First-principles data

Task: estimate the RPBE//rev-vdW-DF2 result for cyclo[CH2CH2CHCHCH2CHCHCH](ads) + O(ads) → cyclo[CH2CHCHCH2CHCHCHCH](ads) + OH(ads) on Rh(100).
Answer: E_a relative to separately adsorbed reactants 0.86 eV

Task: estimate the optB88-vdW//rev-vdW-DF2 result for the surface reaction AlI3(ads) → AlI2(ads) + I(ads) on IrAl(110) (Al/Ir termination, Al precoverage 3.9 nm⁻²) (1.02 nm² cell) (remark: the same calculation in rev-vdW-DF2 missed its lab check on clean surfaces' barriers).
Answer: energy of the activated complex relative to the reactant in the gas phase -2.47 eV and transition-state destabilization relative to the clean surface, both energies referenced to the gas (positive = less stable) 0.67 eV

Q: What does r²SCAN give for an O atom (bonded to 1 In and 3 Ga; 2.51 Å from the defect) at an O vacancy with one H 2.7 Å away (charge -1; as H on metal; the missing O was bonded to 1 In and 2 Ga; the metals nearest to the vacant site are Ga at 0.8 Å, In at 2.3 Å, Ga at 2.8 Å, Ga at 3.2 Å and Ga at 3.5 Å) in indium gallium oxide (amorphous, 1 In per 2 Ga) (remark: not checked against measurements; a learned potential made the glass; metals trap two of the electrons, and in HSE06 such forms are almost never as stable as charge +1; without the cell's charged background, about 0.2 eV higher per unit of positive charge; with the core hole its sign may differ)?
A: The O 1s XPS binding energy shift (initial-state approximation) referenced to the mean of all O sites in the defect-free film is 0.14 eV and the ΔE_B(O 1s, initial state) with respect to the same site in the defect-free cell is 0.08 eV.

Task: estimate the PBEsol on rescaled r²SCAN geometries result for a freestanding 1.93 nm thick membrane with (0001) surface orientation, made of hexagonal intermetallic Al3Ir [P63/mmc] (15 atomic layers, both faces Al-terminated and cut 1.32 Å above the next Al/Ir layer).
Answer: maximum magnetic moment per atomic site 0.11 μ_B, minimum local magnetic moment (negative if antiparallel to the largest) 0.00 μ_B and Σμ_i over all atoms in the 20-atom cell 0.44 μ_B

Q: What does RPBE//rev-vdW-DF2 give for Cl transfer to the surface (SiHCl3* → SiHCl2* + Cl*) on the Si-terminated NbSi2(10-12) slab with a preadsorbed I layer of 5.2 atoms nm⁻² (1.53 nm² cell) (remark: not checked against measurements; the surface itself rearranges)?
A: The energy of reaction with all species adsorbed separately is -0.14 eV.

Q: What does harmonic transition-state theory on rev-vdW-DF2 give for the reaction Al(Me-amd)(CH3)2* → Al(Me-amd)(CH3)* + CH3* on Al/Cu-terminated θ-CuAl2(101) (Me-amd: N,N'-dimethylacetamidinate) (remark: this method missed its lab check on barriers)?
A: The log10 k_f(200 °C) in s⁻¹ is 10.0, the log10 k_f(300 °C) in s⁻¹ is 10.5, the log10 k_f(400 °C) in s⁻¹ is 10.8, the base-10 logarithm of the per-site reverse rate constant in s⁻¹ at 300 °C and unit coverages is 7.8 and the log10 of the reactive sticking coefficient at 300 °C is 0.0.

Q: What does r²SCAN give for a Ga atom (bonded to 4 O; 3.20 Å from the defect) at an O vacancy with one H 3.3 Å away (charge -1; as H on metal; the missing O was bonded to 2 Ga and 1 Zn; the metals nearest to the vacant site are In at 1.5 Å, Ga at 1.8 Å, Zn at 2.1 Å, In at 3.2 Å and Ga at 3.3 Å) in amorphous indium gallium zinc oxide with an atomic ratio of In:Ga:Zn = 1:2:1 (remark: such values missed their lab check; a learned potential made the glass; metals trap two of the electrons, and in HSE06 such forms are almost never as stable as charge +1)?
A: The ⁷¹Ga NMR quadrupolar coupling parameter C_Q is 9.6 MHz and the asymmetry parameter η of the electric field gradient tensor is 0.87.

Task: estimate the ωB97X-D3(BJ) result for gas-phase ligand exchange between MoBr4 and SiH2Cl2 to form MoHBr3 and SiHBrCl2.
Answer: bond length r(Mo–Br) (reactant 1, reacting bond) 2.36 angstrom, Mayer bond order of the reacting Mo-Br bond in the first reactant 1.17, Mo partial charge in the first reactant (Hirshfeld scheme) 0.49 e, r(Si-H) for the reacting bond of reactant 2 1.47 angstrom, Mayer bond order of the reacting Si-H bond in the second reactant 0.94 and Hirshfeld charge on Si in the second reactant 0.35 e

Q: What does HSE give for vanadium at the Al position in α-Al2O3 [R-3c] (charge -1, spin 3/2, about C3 symmetry, nucleus: V with 6 O at 2.03 to 2.08 Å, part of the defect and with the most spin)?
A: The local spin population from Voronoi analysis is 2.650 electrons, the atomic s spin population ρ_s (PAW sphere) is 0.014 electrons, the p-projected spin magnetization within the atom's PAW sphere is 0.020 electrons and the integrated d spin density inside the atomic PAW sphere is 2.607 electrons.

Q: What does ωB97X-D3(BJ) give for the gas-phase protolysis Hf(N(CH3)2)3Cp + N2H4 → Hf(N(CH3)2)2(NH2NH)Cp + HN(CH3)2?
A: The ΔS‡(298 K, 1 bar) relative to separated reactants on the singlet surface is -215.9 J/(mol K) and the ZPE contribution to ΔH‡ relative to the separated reactants on the singlet surface is 1.3 kJ/mol.

Task: estimate the LAK on r²SCAN geometries result for Se-doped 4H-SiC (P6₃mc, 3.0×10²¹ cm⁻³, 6.25% of C sites substituted) (periodic array of neutral dopants, site beside 4 Si (hexagonal), at the undoped r2SCAN lattice, site symmetry 3m, no spin-orbit coupling) (remark: not checked against measurements; the structure may be peculiar to so small a cell; another form is close in energy, and other methods may prefer it; one dopant per cell can't show mixed charge states).
Answer: number of mobile carriers per dopant in the bands of the host 0.00

Q: What does LDA on r²SCAN+rVV10 geometries give for a shorted capacitor of polar (Pca21) ZrO2 (111) between Ru(0001) electrodes (6 cation planes thick, hcp Ru strained to fit the film, abrupt single-domain model, polarization counted from cubic fluorite, polarized from bottom to top, with one O vacancy just under cation plane 2 from the bottom (by its place in the cubic fluorite), on a site that is threefold in the bulk, one per 46 Å², neutral cell) (remark: not checked against measurements; includes a local reversal of the film's polarization; the defect may be spread over several sites; includes a slide or shear of the stack)?
A: The uncorrected E_vac relative to O2 at 0 K is 5.03 eV.